Calculated properties

SnGeS2Se2 (P21/m), In substituting for Sn, 1 in 4 | HSE | calculated HOMO-LUMO gap: 0.000 eV | maximum local spin moment: 0.218 μ_B
Rb2H2SeO2Cl4 (No. 36), neutral interstitial Li atom (Li(i)), 44-atom cell | HSE | calculated HOMO-LUMO gap: 2.129 eV | net spin magnetic moment per cell: 1 μ_B | maximum local spin moment: 0.212 μ_B
AgGaTe2 (I-42d), Rh substituting for Ag, 1 in 8 | r²SCAN (remark: doubtful: the moment doesn't fit the electron count, so bands are partly filled on this k-mesh) | calculated HOMO-LUMO gap: 0.000 eV
Si3Ge2Sn (No. 25), substitutional Sb impurity at the Sn site (Sb(Sn)) (site 1 of 2), 1 in 4 | GGA-PBEsol | calculated HOMO-LUMO gap: 0.000 eV
2H-tungsten(IV) sulfide, substitutional Rh impurity at the W site (Rh(W)), 1 in 8 | r2SCAN+D3(BJ) | calculated HOMO-LUMO gap: 0.000 eV
NaCl-type magnesium selenide, substitutional Te impurity at the Mg site (Te(Mg)), 1 in 27 | PBEsol+U | calculated HOMO-LUMO gap: 0.597 eV
AuRuTa (No. 107) | GGA-PBEsol | calculated HOMO-LUMO gap: 0.000 eV
AgPd3S4 (No. 84), substitutional Se impurity at the S site (Se(S)), 1 in 16 | GGA-PBEsol | calculated HOMO-LUMO gap: 0.000 eV